{"formula": "O-substituted Ge (Fd-3m, dopant site fraction 3.12%, dopant density 1.4×10²¹ cm⁻³)", "case": "periodic array of neutral dopants, at the undoped r2SCAN lattice, site symmetry mm2, no spin-orbit coupling, conduction band edge taken at L", "xc": "r²SCAN", "remark": "not checked against measurements; the host is distorted throughout the cell; another form is close in energy, and other methods may prefer it; its carriers are neither clearly free nor bound", "doping-induced shift of the fourth-lowest split conduction-band-edge level [eV]": 0.249, "spectral weight of the fourth-lowest level into which the conduction band edge splits [%]": 14, "shift on doping of the fifth-lowest level into which the conduction band edge splits [eV]": 0.400, "spectral weight of the fifth-lowest level into which the conduction band edge splits [%]": 15}
{"formula": "4H polytype of SiC (P6₃mc) with selenium substituted for 6.25% of its carbon atoms (3.0×10²¹ dopants per cm³)", "case": "charge-neutral periodic doping, hexagonal site bonded to 4 silicon atoms, cell fixed to the undoped r2SCAN lattice, dopant site symmetry 3m, no spin-orbit interaction", "xc": "HSE06 on r²SCAN geometries", "remark": "not checked against measurements; the structure may be peculiar to so small a cell; another form is close in energy, and other methods may prefer it; the conduction band edge is ill-defined", "doping-induced shift of the fourth-lowest split conduction-band-edge level [eV]": 0.309, "spectral weight of the fourth-lowest level into which the conduction band edge splits [%]": 26}
{"formula": "3C-SiC (F-43m) containing 3.0×10²¹ cm⁻³ of substitutional S_Si (6.25% of the Si sublattice)", "case": "regular array of uncharged dopant atoms, r2SCAN-optimized cell of the undoped host, site point group 3m, spin-orbit effects omitted", "xc": "HSE06 on r²SCAN geometries", "remark": "not checked against measurements; another form is close in energy, and other methods may prefer it; the conduction band edge is ill-defined", "doping-induced shift of the fourth-lowest split conduction-band-edge level [eV]": 2.126, "spectral weight of the fourth-lowest level into which the conduction band edge splits [%]": 8}